DFT results

## GaAl3SbAs3 in Amm2
optB88-vdW results
remark: doubtful: it includes the strain energy of another functional's geometry
ΔH_mix relative to GaAl3As4 (Amm2) and GaAl3Sb4 (Amm2): 37.77 meV/atom